a-Si3N4 with 4.3 NH2/nm² and 4.3 NH/nm², tetrakis(dimethylamido)hafnium adsorbed on a full inhibitor layer of trichloro(propyl)silane (bound by Si(nPr)Cl3 + H* → SiC3H7Cl2* + HCl; 2.6 per nm²), surface cell area 1.16 nm² | ωB97M-V//r²SCAN+rVV10 (remark: not checked against measurements; one patch of a glass that a learned potential made; the slab has a lower form) | molecular adsorption energy (negative if bound): -0.93 eV